Formula; Symmetry; Case; Functional; Result
Al₃P₂As; P1, No. 1; Se-for-As substitution (site 1 of 2), 1 of 4 replaced; r²SCAN; "calculated widest gap near the Fermi level 1.654 eV; calculated gap between filled and empty levels 0.000 eV"
Al₅GaN₆; P31m, No. 157; Mg-for-Al substitution (site 1 of 2), 1 of 15 replaced; PET-OMat-S (machine-learned potential); substitution energy 2.54 eV